{"formula": "zinc-blende SiGe", "case": "(001) plane strained biaxially by +1%", "xc": "PBE", "E(ε) − E(0) [meV atom⁻¹]": 1.927, "avg. in-plane stress (+ = tension) [GPa]": 1.383}
{"formula": "Bi2Sb2STe5", "sg": "C2/m", "xc": "MACE-MPA-0+D3(BJ) (machine-learned potential)", "G_VRH [GPa]": 17.59, "Hill-averaged Young's modulus [GPa]": 45.04, "Poisson's ratio (Voigt–Reuss–Hill average)": 0.280, "isotropic aggregate VP [km/s]": 2.869, "vt (polycrystal) [km/s]": 1.585, "Debye temperature from elastic wave velocities [K]": 166.4}
{"formula": "antifluorite lithium telluride", "case": "under an applied pressure of 2 GPa", "xc": "PBEsol", "lowest zone-center optical phonon frequency (negative if imaginary) [cm⁻¹]": 291.4, "⟨ε∞⟩": 5.176, "orientationally averaged refractive index in the long-wavelength limit": 2.275, "birefringence Δn (ne − no)": 0.000}
{"formula": "Sn6S3Se2Te", "sg": "P2/m, no. 10", "xc": "PBEsol", "mean Sn-site bond distance (CN = 6) [angstrom]": 2.959}